formula	symmetry	system	theory	remark	result
MoHfB₂	Amm2	-	OFR2	-	formation energy -0.76 eV per atom
CsLuInF7	Amm2	-	DFT-r2SCAN	doubtful	hole mass (harmonic mean over directions) 6.153 m_e
WCr₃Sb₈	P422	-2.4% biaxial strain in the (110) plane	PET-OMat-S (machine-learned potential)	-	volume 19.9 Å³ per atom
zinc blende germanium carbide	-	-	LAK	-	computed smallest direct gap 4.169 eV
Al₄YLa₃S₁₂	Pm	-	DFT-HSE06	-	computed smallest direct gap 3.284 eV
BaMg2Zn	R3m	-	DFT-r2SCAN	-	resistivity from phonons at 300 K (in the basal plane) 39.33 μΩ cm; resistivity from phonons at 300 K (along c) 122.2 μΩ cm; electron-phonon coupling constant λ 0.647; electrons' mean free path at 300 K 4.205 nm
ordered In₀.₄Ga₀.₆P₀.₈As₀.₂	Imm2	-	HSEsol	-	computed band gap 1.65 eV
Pd₅Co	Cmmm	-	DFT (LDA)	-	density of states within about 0.2 eV of the Fermi level 1.562 states/eV per atom; spin polarisation near the Fermi level -52.40 %; largest spin moment on one atom 2.060 μB
InGa2Al2P5	I-4m2	-	HSE12s	-	computed smallest direct gap 2.061 eV
NbZr₂	I4/mmm	-	HSE03+SOC	-	computed band gap 0.00 eV
Mg3BeP2N6	P1	-	PET-OMAD-S (machine-learned potential)	-	bulk modulus 169 GPa
ordered Cd₀.₂₅Hg₀.₇₅S₀.₂₅Te₀.₇₅	Amm2	+0.8% biaxial strain in the (001) plane	DFT-r2SCAN	-	computed band gap 0.00 eV